Calculations on PdCoNi₂Ge₂ (palladium cobalt nickel germanide) (P6̄m2, no. 187) with rVV10 yield a formation energy of -0.09 eV per atom.

Calculations on intermetallic MnFe₃Co₃Pt (Pmm2, no. 25) ((010) plane strained biaxially by +1.6%) with r2SCAN meta-GGA yield an a-axis length of 2.902 Å, a lattice constant b of 4.124 Å, a unit cell dimension c of 8.390 Å, a ρ_calc of 9.829 g/cm^3, a mean nearest-neighbour distance of 2.486 Å and a shortest bond length from Co to its first coordination sphere of 2.397 Å.

Calculations on HfVMo₂N₂ (hafnium vanadium molybdenum nitride) (Amm2, no. 38) (lattice parameters set to TiVMo₂N₂ values) with SCAN+rVV10 yield a calculated Eg of 0.00 eV.

With PET-OMat-S (machine-learned potential), we obtain for Fe8GaGe2 (Immm) (remark: doubtful: it relaxed to a cell whose proportions differ from the given one's by over 8%; without LO-TO splitting) a highest-frequency Γ mode without LO–TO splitting of 280 cm^-1.